Simulation summary

Formula; Case; Theory; Remark; Areal density of Al(film)–Mo(electrode) contacts [per nm²]; Shortest Al(film)–Mo(electrode) distance [Å]; Mean interfacial bond length between film Al and electrode Mo [Å]; Areal density of Sc(film)–Mo(electrode) contacts [per nm²]; Shortest Sc(film)–Mo(electrode) distance [Å]; Mean interfacial bond length between film Sc and electrode Mo [Å]
short-circuited Mo(110)/wurtzite Al0.67Sc0.33N(0001)/Mo(110) capacitor; 8 cation planes thick, ordered alloy with zigzag chains of the rarer cation, bcc Mo strained to fit the film, single domain, with Y in place of all the outermost cations at its top interface, polarized away from the top interface, at the interface that the polarization points toward; r2SCAN+rVV10; not checked against measurements; 15.7; 2.74; 2.94; 15.7; 2.77; 3.42